crystal & space group & system & method & a-axis length [Å] & cell parameter along the b axis [Å] & unit-cell parameter c [Å] & volumetric mass density [g/cc] & average nearest-neighbor distance [Å] & shortest Si–neighbor distance in the first coordination shell [Å] \\
\hline
TiZrGe2Si2 & C2, #5 & +2% (001) biaxial strain & DFT (r2SCAN) & 5.155 & 8.839 & 5.096 & 5.636 & 2.642 & 2.627 \\
NiCoSi4 & C2/m, #12 & +1.5% (001) biaxial strain & DFT (PBEsol) & 12.69 & 3.825 & 6.462 & 4.961 & 2.302 & 2.282 \\